Calculated properties

Formula & Case & Theory & N–In nearest-neighbour bond length for charge 0 [angstrom] & Magnitude of the N displacement from its lattice site for defect charge 0 [angstrom] & N–In nearest-neighbour bond length for charge -1 [angstrom] & Magnitude of the N displacement from its lattice site for defect charge -1 [angstrom] \\
\hline
3R-indium monoselenide & substitutional N on the Se site, on the 3a site with 3 In neighbours at a mean 2.65 Å & DD-RSH-CAM & 2.15 & 0.73 & 2.09 & 0.50 \\